Simulation summary

Within r²SCAN, Hf7Cs2O15 in No. 12 is found to have a ρ_calc of 6.78 g/cm3, an energy above the convex hull of competing phases of 98 meV/atom and a cohesive energy (E_coh) of 7.12 eV/atom.

Zr3ScN in No. 221 was studied in r²SCAN, where its shear modulus G equals 64 GPa and its E equals 165 GPa.

Within HSE06, ZrRu2Ge in No. 225 is found to have a computed bandgap energy of 0.65 eV.

Within r²SCAN, Sc2Te3 (scandium(III) telluride) in No. 70 is found to have a bulk elastic modulus of 39 GPa.

Within r²SCAN, an Al2PbS3(0001) slab in No. 164 is found to have a γ_surf of 0.03 J m-2.

BaLaAu3 in Cmcm was studied in r²SCAN, where its E_form equals -0.85 eV/atom.

Within r²SCAN, a V2BiCs3O8(10-11) slab in No. 164 is found to have a γ_surf of 0.36 J m-2.

GaTaO4 (gallium tantalate) in No. 109 was studied in PBE0, where its E_form equals -2.51 eV/atom.

Within r²SCAN+rVV10, Ra2Ba2O7 in No. 10 is found to have a ρ_calc of 6.98 g/cm3, an energy above the convex hull of competing phases of 15 meV/atom and a cohesive energy (E_coh) of 4.73 eV/atom.

Within r²SCAN+U, LiCuVO4 (lithium copper vanadate) in No. 74 is found to have an E_form of -1.97 eV/atom.

Within r²SCAN, the (0001) surface of LiTi9Ta4NS25 in P3 is found to have a γ_surf of 0.08 J m-2.

Within r²SCAN+U, spinel cobalt rhodite is found to have a total magnetic moment per atom of 0.00 μ_B/atom.

Within r²SCANh, BiCu6Ca6SbP4 in No. 38 is found to have a ρ_calc of 4.89 g/cm3 and an energy above the convex hull of competing phases of 31 meV/atom.

Within r²SCAN, Pd3LaSi in No. 99 is found to have an atomic volume of 18.8 Å3/atom.

NiTb6Br10 in No. 2 was studied in the study of doping limits (r²SCAN+rVV10, against HSE06's band edges), where its n-type dopability limit below the conduction-band minimum (CBM) equals -0.77 eV and its p-type pinning energy relative to the VBM equals -0.62 eV.

Within r²SCAN, a CaNa2GeO4(010) slab in No. 31 is found to have a γ_surf of 0.47 J m-2.